First-principles data

* α-stannous oxide (P4/nmm, No. 129), Na-Y pair (Na_{Sn}–Y_{Sn}), charge 0, atom: Y with 4 O at 2.16 to 2.24 Å, part of the defect: PBEsol ΔSCF on r2SCAN geometries (remark: such values missed their lab check, which had only other elements; less sure, as charge may have moved towards the hole) Y 3d core-level binding energy shift relative to substitutional Y on the Sn site in charge state +1 -0.35 eV
* amorphous Al2O3 on an amorphous InGaZnO4 substrate, added Cl atom (bonded to 1 Ga at 2.48 Å, 1 In at 2.60 Å and 1 Zn at 2.62 Å; 1.8 Å into the amorphous InGaZnO4 from the interface) at an O vacancy with added 2 Cl (charge 0; 0.9 Å into the amorphous InGaZnO4 from the interface) in a stack: r2SCAN ΔSCF on HSE06 geometries (remark: atoms' shifts narrowly missed their lab check; one small model of the interface; includes a wider rearrangement of the stack) XPS binding energy of Cl 2p3/2 from the valence-band edge of amorphous InGaZnO4, with single-line calibration to experiment 196.82 eV
* reaction ZrCl4(g) + 13/6 [AlCl3]2(g) + 13/2 H2(g) → ZrAl3(s) + 4/3 AlCl3(g) + 13 HCl(g): RPBE//rev-vdW-DF2 (remark: this method missed its lab check, putting depositions too far uphill) electronic energy change of the reaction, ΔE 14.24 eV, reaction free energy ΔG(T = 200 °C, pi = 1 bar for each gas) 10.90 eV, reaction free energy ΔG(T = 300 °C, pi = 1 bar for each gas) 10.22 eV, reaction free energy ΔG(T = 400 °C, pi = 1 bar for each gas) 9.55 eV
* C (Fd-3m), As on C's site next to Mg on C's site, charge +1, atom: Mg with 9 C at 1.84 to 2.11 Å and 1 As at 2.21 Å, part of the defect: HSE06 ΔSCF on r2SCAN geometries (remark: such values missed their lab check, which had only other elements; one k-point can split like atoms by about 0.3 eV; the frozen core may make Mg's shifts 10 to 20% too large) Mg 2p core-level binding energy shift relative to substitutional Mg on the C site in charge state -2 6.08 eV
* bare Cu(110) surface, ordered monolayer of the phosphonic acid C10H6F17O3P (R-PO(OH)2 → RPO3H* + ½ H2, R = 1H,1H,2H,2H-perfluorodecyl): optB88-vdW on rev-vdW-DF2 geometries (remark: this kind of calculation missed its lab check) surface density that minimises the energy per adsorbed molecule (2.79, 3.19 and 3.72 compared) 3.72 molecules/nm²
* amorphous gallium zinc oxide with an atomic Ga:Zn ratio of 1:2, Zn atom (bonded to 4 O at 1.92 to 2.08 Å), defect-free, quenched sample 3: r2SCAN with semicore states (remark: such values missed their lab check; a learned potential made the glass) C_Q(⁶⁷Zn) 20.4 MHz
* AlTi2N (P63/mmc, No. 194), Os diffusing by the vacancy mechanism, on Al's site, paired with a vacancy of Al: r2SCAN Bader charge of Os in the lowest-energy configuration -3.03 e, Os magnetic moment in the lowest-energy configuration 0 μ_B, defect relaxation volume in the ground state -3.6 Å^3, shortest Os-Ti distance in the lowest-energy state 2.75 angstrom, shortest Os-Al distance in the lowest-energy state 2.83 angstrom
* a regular C-C bond with added N near the interface of SiO2 on the polar faces of 4H-SiC (model 4), 1.1 Å into the 4H-SiC from interface 1, the Si face, (0001), of 4H-SiC against SiO2: HISS (remark: one site in one model; one charge is only metastable; the passivant doesn't stay bonded at the defect; the defect moves or rebonds away from this site; includes a wider rearrangement of the stack; the same calculation in HSE06 missed its lab check) E(+2/+1) − EV in terms of the 4H-SiC valence band edge -0.15 eV
* amorphous Ga-Zn oxide (Ga:Zn = 1:5), O atom (neighbours Zn at 1.83 Å (which has 4 O), Zn at 1.86 Å (4 O), Zn at 1.91 Å (4 O); 2.74 Å from the defect) at an O vacancy (charge +2; the missing O was bonded to 1 Ga and 2 Zn; nearest metals Ga at 2.4 Å, Zn at 2.7 Å, Zn at 2.7 Å, Zn at 2.7 Å and Zn at 2.8 Å), 1 eV broadening, energy scale calibrated to ZnO's measured peak: r2SCAN with half a core hole (remark: not checked against measurements; a learned potential made the glass) O K-edge absorption intensity at the top of peak 1 of 3 (as a cross section) 1.23 Mb, O K-edge absorption cross section at the 2nd of 3 peaks 0.50 Mb, O K-edge XAS peak height (absolute cross section, 3rd of 3 peaks) 0.54 Mb
* amorphous InGaZnO4 surface with an OH density of 6.9 nm⁻², reaction O-Zr(C5H5)(NMe2)2* + H2O → O-Zr(C5H5)(NMe2)(OH)* + HNMe2 (co-reactant's ligand exchange; following O-H* + ZrCp(NMe2)3 → O-Zr(C5H5)(NMe2)2* + HNMe2; the grafted Zr is bonded to two O of the surface), 1.16 nm² cell: transition-state theory on RPBE//r2SCAN+rVV10 (remark: r2SCAN+rVV10 missed its lab check on barriers; a higher saddle may lie on the way; a lower path may exist; one patch of a glass that a learned potential made; the products lie above the transition state; the saddle may be that of another motion) base-10 logarithm of the per-site rate (s⁻¹, per free site) of barrier crossing from the gas at 1 Torr and 100 °C 0.1, base-10 logarithm of the per-site rate (s⁻¹, per free site) of barrier crossing from the gas at 1 Torr and 200 °C 0.6, base-10 logarithm of the per-site rate (s⁻¹, per free site) of barrier crossing from the gas at 1 Torr and 300 °C 0.9, base-10 logarithm of the per-site rate (s⁻¹, per free site) of barrier crossing from the gas at 1 Torr and 400 °C 1.2, log10[k(100 °C)/s⁻¹], starting from the adsorbed state 8.2, log10[k(200 °C)/s⁻¹], starting from the adsorbed state 9.3
* a-La2Hf2O7, reaction Hf-O + NH3 → Hf-NH2 + H-O of one molecule with one Hf-O bond, at one typical bond: rev-vdW-DF2 on r2SCAN+rVV10 geometries (remark: the same calculation in r2SCAN+rVV10 missed its lab check on reaction energies; a learned potential made the glass; the search is unsure in glasses with a metal; the attacked bond doesn't fully break) ΔE_rxn (vs. free molecule + empty glass, negative = favourable) 1.91 eV
* polar o-phase (Pca21) HfO2 (011) film with 8 layers of metal ions and vacuum on both sides, polar axis c, with 1 × (3 O replaced by 2 N) on each face per 37 Å² cell: r2SCAN+rVV10 (remark: not checked against measurements) polar displacement ratio u_mid/u_bulk (mid-film component along u_bulk) 49 %, magnitude of the lateral cation–anion polar displacement at the film's mid-thickness 0.188 angstrom, u_cation − u_anion at the slab center, projected on the normal pointing to the positive face 0.019 angstrom
* bare Pt(111), ordered monolayer of the phosphonic acid C10H6F17O3P (R-PO(OH)2 → RPO3* + H2, R = 1H,1H,2H,2H-perfluorodecyl), 3 molecules per nm², 1 per cell: optB88-vdW on rev-vdW-DF2 geometries (remark: this kind of calculation missed its lab check; such changes were mostly too negative; noisy by about 0.05 eV) work function difference (coated minus uncoated) 0.63 eV
* alpha-Ga2O3 (R-3c), interstitial Au: r2SCAN with HSE06 band edges (remark: a further charge may be stable; a lower state may be missing; the guest may have taken a host atom's site) most positive stable charge state 5 e
* SiH3SiH2 adsorbed on the Si-terminated NbSi2(10-12) surface pre-covered by 9.1 Cl nm⁻², 1.53 nm² cell: RPBE//rev-vdW-DF2 (remark: the same calculation in rev-vdW-DF2 missed its lab check on clean surfaces; the surface itself rearranges; the layer rearranges into a higher form than its reference, and a lower one may exist; an adsorbed state may be short-lived; the layer has a lower arrangement that the search missed; the search may have missed a lower arrangement of the layer; may include a further rebuilding of the surface; the clean surface was searched harder than the layer) E_ads − E_ads(clean surface), positive if weaker 1.54 eV
* amorphous In-Ga oxide (In:Ga = 3:1), In atom (bonded to 5 O; to 6 O without the defect; 2.38 Å from the defect) at an O vacancy holding two H (charge +2; as one H on metal and a hydroxyl; the missing O was bonded to 3 In and 1 Ga; nearest metals Ga at 2.0 Å, In at 2.1 Å, In at 2.2 Å, In at 2.4 Å and In at 3.6 Å): r2SCAN (remark: not checked against measurements; a learned potential made the glass; without the cell's charged background, about 0.2 eV higher per unit of positive charge; with the core hole its sign may differ) In 1s binding energy shift without final-state effects, relative to the In average in the defect-free film 0.21 eV, change in the atom's initial-state In 1s binding energy on introducing the defect 0.24 eV
* Ge dangling bond bonded to two Si atoms and one Ge atom near the interface between SiO2 and fully relaxed Si0.25Ge0.75(001), 0.9 Å into the Si0.25Ge0.75 from interface 1, total charge 0, reaction: Ge• + H2O → Ge-OH + H: HISS + transition-state theory with a kT/h prefactor (remark: one path at one site in one model; the released atom ends up bonded, not free; not checked against measurements) decadic logarithm of the forward rate constant in 1/s, corrected for zero-point energy, at 125 °C -0.5, decadic logarithm of the forward rate constant in 1/s, corrected for zero-point energy, at 400 °C 5.2
* clean Co(0001) surface, surface Co atom (bonded to 9 Co, and to 2 C of the adsorbate; 0.2 Å above the adsorbate-free surface's top heavy atom) beside the adsorbed product of the step ZnEt2 → ZnEt* + Et*, coverage 1.19 per nm²: r2SCAN ΔSCF on r2SCAN+rVV10 geometries (remark: its lab check passed, but had no case like this; the product may have lower forms; about the mean of a spin-split line) ΔBE(Co 2p3/2) vs. the substrate peak -0.04 eV, Co 2p3/2 BE shift from the substrate line (initial-state part only) -0.14 eV, screening component of the substrate-referenced cobalt 2p3/2 binding-energy shift 0.10 eV
* the reaction Ir(CH2CHCH2)3* → Ir(CH2CHCH2)2* + CH2CHCH2* on Ir(211) precovered with 5.5 H per nm², 1.82 nm² cell: harmonic transition-state theory on rev-vdW-DF2 (remark: this method missed its lab check on clean surfaces' barriers; may be too fast, as any rise to the separated fragments isn't counted) log10(kf/s⁻¹) at 200 °C 10.2, log10(kf/s⁻¹) at 300 °C 10.7, log10(kf/s⁻¹) at 400 °C 11.0
* the reaction AlCl2* + CuCl* → AlCl3* + Cu* on Al/Cu-terminated η2-CuAl(001) (axes b < c < a): harmonic transition-state theory on r2SCAN+rVV10//rev-vdW-DF2 (remark: the same calculation in rev-vdW-DF2 missed its lab check on barriers; the saddle is only one stage's, and another may be higher; DFT didn't follow the whole path) log10 of the forward reaction rate per site in s⁻¹ at unit coverages and 200 °C 8.9, log10 of the forward reaction rate per site in s⁻¹ at unit coverages and 300 °C 9.6, log10 of the forward reaction rate per site in s⁻¹ at unit coverages and 400 °C 10.0, log10 kb (s⁻¹ per site, unit coverages) at 300 °C 10.9
* bare Rh(111) surface, ordered monolayer of the sulfonic acid C8H18O3S (R-SO3H → RSO3* + ½ H2, R = octyl): optB88-vdW on rev-vdW-DF2 geometries (remark: not checked against measurements; a small difference, which magnifies errors) energy change per molecule added on taking the packing density from 3.22 to 4.02 per nm² (negative if energy is released) -2.5 eV, energy change per molecule added on taking the packing density from 4.02 to 4.60 per nm² (negative if energy is released) -2.6 eV
* polar orthorhombic (Pca21) HfO2 with Gd on 6.25% of the cation sites and compensating vacancies on 1.56% of the O sites, (001) film at -1% biaxial strain, one quasi-random Hf30Gd2O63 cell, uniform polarization reversal with the polar and spacer layers swapping roles: r2SCAN (remark: not checked against measurements; the band's highest image may be no saddle) energy barrier for polarization reversal 69.6 meV per formula unit
* zinc-blende indium(III) phosphide, Be-Sn pair (Be_{In}–Sn_{In}), charge 0, Cs symmetry: r2SCAN average Be–P bond length (4 bonds of the defect Be, 64-site supercell, single k-point) 2.278 angstrom, total magnetic moment (spin contribution) 0 μ_B
* gaseous TiO(OH), name: hydroxooxotitanium: binary-encounter-Bethe (BEB) theory on G0W0 levels//ωB97X-D3(BJ) (remark: not checked against measurements) maximum total ionisation cross section by electron impact 8.33 Å², incident electron energy at maximum ionization cross section 86 eV